crystal & space group & theory & formation energy [eV per atom] \\
\hline
Zr3N3TeF & Cmcm & r²SCAN+rVV10 & -2.10 \\